First-principles data

Co(0001) (clean surface), Mg atom (bonded to 3 C, and to 3 Co of the surface) of intact adsorbed MgCp2, surface coverage 1.19 nm⁻² by r2SCAN ΔSCF on r2SCAN+rVV10 geometries (remark: not checked against measurements; partly dissociated, with a bond stretched by over 18%; at best metastable, as a reacted form is lower) -> core-level Mg 2p3/2 binding-energy shift (relative to Mg bonded to 10 C in gaseous MgCp2, after adding the adsorbate-free surface's work function) -1.51 eV, initial-state part of the Mg 2p3/2 shift (relative to Mg bonded to 10 C in gaseous MgCp2, after adding the adsorbate-free surface's work function) 1.31 eV, final-state (screening) part of the Mg 2p3/2 shift (relative to Mg bonded to 10 C in gaseous MgCp2, after adding the adsorbate-free surface's work function) -2.82 eV